Calculated properties

We ran DFT-r2SCAN on KCuNiF6 (F-43m, #216) and found that its volume is 12.8 Å³/atom.
When Sr4GeO6 (R-3c, #167) is calculated with DFT-HSE06, the volume is 14.5 Å³/atom.
We ran PBE0 on zircon-type LuPO4 and found that its calculated band gap is 8.75 eV. In the lab, LuPO4 (I41/amd) shows a band gap of 8.27 eV (approximate).
When Rb3Ag2O4 (Cmcm) is calculated with DFT-r2SCAN, the calculated least direct gap is 0.91 eV.
We ran DFT-r2SCAN on Ba2ScUO6 (Fm-3m, #225) and found that its energy of formation is -3.58 eV/atom.
When Cs3Ag3Bi2 (R-3m, #166) is calculated with r²SCAN+rVV10, the energy of formation is -0.33 eV/atom.
We ran DFT-r2SCAN on ZrRu3B (Pm-3m) and found that its shear modulus is 151.4 GPa and its Young's modulus is 379 GPa.
When Mg3B4O9 (C2/c) is calculated with PBE0, the calculated band gap is 7.77 eV.